Simulation summary

compound	space group	functional	lattice parameter a [Å]	c-axis lattice parameter [Å]	calculated density [g/cm³]	mean nearest-neighbour distance [Å]	closest atom–atom distance [Å]
InAlN2	No. 156	PBEsol	3.308	5.446	5.464	1.956	1.871